Computed values

Mn3Fe4V6O24 [P-1]; r²SCAN+U; V/N: 12.7 Å3/atom
CaBiS$_2$F [P4/nmm], (001) surface, terminated by S over Bi; r²SCAN+rVV10; displacement of surface sulfur atoms away from the middle of the slab: -0.07 Å
C$_8$H$_7$KO$_2$S [P2$_1$/c], vacant hydrogen site (Va$_{\mathrm{H}}$), Wyckoff position 4e at (0.34, 0.21, 0.29), chemical potentials fixed by the host's decomposition products; r²SCAN+rVV10 with HSE06 band edges; energy of defect formation with the Fermi level at the gap centre: 1.76 eV
Ag$_2$Al$_2$Se$_3$S [C2], (20-1) surface, terminated by Ag over S, from the bulk band edges; r2SCAN; E$_{vac}$ − E$_{VBM}$: 5.89 eV
Cd2Sn2AsP3 [C2], As vacancy; DD-RSH-CAM; charge-state transition level (+/0) referenced to the VBM: 0.40 eV; donor ionization energy (+/0): 0.60 eV; acceptor ionization energy (0/-): 0.64 eV; charge-state transition level (0/-) under the CBM: 0.36 eV
Pt$_x$Ti$_{1-x}$Se$_2$ (x = 0.762) [P-3m1], random substitutional alloy; r²SCAN+rVV10; mean Pt–Se NN distance: 2.51 Å; mean Ti–Se NN distance: 2.58 Å
Bi3InTe6 [R3m]; r²SCAN+rVV10; calculated E$_g$: 0.27 eV
PbSe3 [P21/m], (001) surface, ending in Se over Se and Se, from the bulk band edges; HSE06; E$_{vac}$ − E$_{VBM}$: 4.85 eV
hexagonal La2O3 [P-3m1], Pt on La's site; r²SCAN with HSE06 band edges (remark: further charges may be stable); charge-state transition level (3+/2+) referenced to the VBM: 0.67 eV; charge-state transition level (3+/2+) under the CBM: 4.62 eV; charge-state transition level (2+/+) referenced to the VBM: 1.03 eV; charge-state transition level (2+/+) under the CBM: 4.25 eV; charge-state transition level (+/-) referenced to the VBM: 1.82 eV; charge-state transition level (+/-) under the CBM: 3.47 eV
Ti$_5$Si [R32], dilute P dopant; r2SCAN (remark: it replaces Si); ΔH$_{sol}$ at saturation: 1.04 eV; solute misfit volume: -2.8 Å³ per solute atom
LiAsSe$_2$ [Cc], arsenic-on-selenium antisite defect (As$_{\mathrm{Se}}$), on the 4a site, fractional coordinates 0.26, 0.29, 0.28; HSE06; charge-state transition level (3+/+) referenced to the VBM: 0.11 eV; charge-state transition level (3+/+) under the CBM: 1.18 eV; charge-state transition level (+/-) referenced to the VBM: 0.28 eV; charge-state transition level (+/-) under the CBM: 1.00 eV
Ni(VO)$_2$(PO$_4$)$_2$·4H$_2$O [I4/m], neutral vacant hydrogen site (Va$_{\mathrm{H}}$), hydrogen chemical potential at its upper limit; r²SCAN+U; ΔM$_{tot}$: -1 μ_B